Simulation summary

Compound; System; Theory; Remark; Core-level O 1s binding energy (from the vacuum level of the adsorbate-free surface, calibrated to one measured line) [eV]; Core-level O 1s binding-energy shift (relative to the substrate's own line) [eV]; Initial-state part of the O 1s shift (relative to the substrate's own line) [eV]; Final-state (screening) part of the O 1s shift (relative to the substrate's own line) [eV]
α-cristobalite SiO2(101) with 4.9 Q³ silanols/nm²; "surface O atom (bonded to Si, and to Ta of the adsorbate; 0.3 Å below the adsorbate-free surface's top heavy atom) beside the adsorbed product of the step O-H* + TaCl5 → O-TaCl4* + HCl, surface coverage 0.61 nm⁻²"; r2SCAN ΔSCF on r2SCAN+rVV10 geometries; "its lab check passed, but had no case like this; the product may have lower forms"; 537.44; -0.53; 0.48; -1.01